First-principles data

Calculations on brittle cleavage on a (100) plane containing an interstitial boron layer in Mo (space group Im3̄m) (Γ_B = 2.52 nm⁻² (1 per 4 primitive 2D cells), cell charge q = 0, cleaved between atomic planes spaced by 1.58 Å) with r²SCAN (remark: not checked against measurements; r2SCAN probably overstates the clean faces' magnetism) yield a change in the relaxed work of separation per B atom (its segregation energy from the crystal to the new surface, negative if it embrittles) of -2.79 eV, a relative change in the relaxed work of separation (from the pure crystal's) of -16.5 % and a relaxed work of separation (both faces together) of 5.68 J/m².